DFT-HSE06 run on (010) Ga3NAsSb surface in Imm2, 9.8 Å thick layer (remark: doubtful: it includes the strain energy of another functional's geometry) finished: specific surface energy = 0.25 J/m²
DFT-PBEsol run on Y4PdZn2Al in R-3m, (10-10) surface, 4.3 Å film finished: specific surface energy = 1.31 J/m²
DFT-PBEsol run on (010) RbHS surface in P21/m, 10.1 Å thick layer finished: specific surface energy = 0.20 J/m²
mBEEF run on (100) MgPtPd4 surface in Cmmm, 7.8 Å thick layer (remark: doubtful: it includes the strain energy of another functional's geometry) finished: specific surface energy = 1.57 J/m²
PET-OMat-S (machine-learned potential) run on (001) Pd8CuGe2 surface in Immm, 11.5 Å thick layer finished: specific surface energy = 1.29 J/m²
DFT-r2SCAN run on (11-20) Cr2C surface in R-3m, 4.1 Å thick layer (remark: doubtful: it includes the strain energy of another functional's geometry) finished: specific surface energy = 3.32 J/m²
DFT-HSE06 run on (010) CuCdAlS3 surface in Cm, 7.6 Å thick layer finished: specific surface energy = 0.43 J/m²
DFT (LDA) run on (100) TlSe-type In0.5Ga0.5Se surface, 4.0 Å thick layer finished: specific surface energy = 0.40 J/m²
DFT-HSE06 run on (10-10) Hf2Ni4ZnGa surface in P-3m1, 10.5 Å thick layer (remark: doubtful: it includes the strain energy of another functional's geometry) finished: specific surface energy = 2.40 J/m²
r²SCAN+rVV10 run on (11-20) Ga3BN3P surface in P3m1, 6.4 Å thick layer (remark: doubtful: it includes the strain energy of another functional's geometry) finished: specific surface energy = 1.70 J/m²
DFT-r2SCAN run on (10-10) Pb3Se2Te surface in P-3m1, 11.4 Å thick layer finished: specific surface energy = 0.38 J/m²
AM05 run on (100) NiAu4 surface in I4/m, 9.5 Å thick layer (remark: doubtful: it includes the strain energy of another functional's geometry) finished: specific surface energy = 1.76 J/m²
DFT (LDA) run on (111) vacancy-ordered double perovskite Cs2TeCl6 surface, 18.1 Å thick layer (remark: doubtful: it includes the strain energy of another functional's geometry) finished: specific surface energy = 0.11 J/m²
DFT-HSE06 run on (11-20) FePt2Au surface in R-3m, 4.1 Å thick layer (remark: doubtful: it includes the strain energy of another functional's geometry) finished: specific surface energy = 1.65 J/m²
DFT-PBEsol run on (11-20) Ir3Co4 surface in R3m, 6.6 Å thick layer finished: specific surface energy = 2.93 J/m²
DFT-HSE06 run on (101) Ti2VGe2 surface in P4/mbm, 10.8 Å thick layer (remark: doubtful: it includes the strain energy of another functional's geometry) finished: specific surface energy = 2.24 J/m²
DFT-PBEsol run on (100) CoNi4Si10 surface in I4/m, 8.5 Å thick layer finished: specific surface energy = 1.83 J/m²
DFT-HSE06 run on LaS2 in Pnma, (100) surface, 12.1 Å film finished: specific surface energy = 0.96 J/m²
DFT-r2SCAN run on (110) ScCo surface in Pm-3m, 6.5 Å thick layer finished: specific surface energy = 1.86 J/m²
DFT (LDA) run on MgCdHgTe3 in Cm, (010) surface, 4.6 Å film (remark: doubtful: it includes the strain energy of another functional's geometry) finished: specific surface energy = 0.35 J/m²
PET-OMat-S (machine-learned potential) run on (100) Fe4CoPdNi2 surface in I4mm, 5.4 Å thick layer finished: specific surface energy = 2.25 J/m²
DFT-HSE06 run on (100) stannite Ag2CdGeSe4 surface in I-42m, 14.7 Å thick layer finished: specific surface energy = 0.48 J/m²
DFT-PBEsol run on VB in Pnma, (001) surface, 4.3 Å film finished: specific surface energy = 4.37 J/m²
DFT-PBEsol run on (100) tetragonal perovskite SrNbO3 surface in I4/mcm, 5.7 Å thick layer finished: specific surface energy = 1.33 J/m²